First-principles data

compound	space group	method	result
Hf3TiO8 (hafnium titanium oxide)	I-42m, tetragonal	r²SCAN	magnetic moment 0.00 μB/atom
copper(II) metavanadate	P-1, triclinic	r²SCAN	density 3.93 g/cm³; energy above competing phases -6 meV/atom; cohesive energy 5.49 eV/atom